DFT results

chalcopyrite MgGeSb2 was studied in r2SCAN+rVV10, where its volume equals 31.0 Å³ per atom.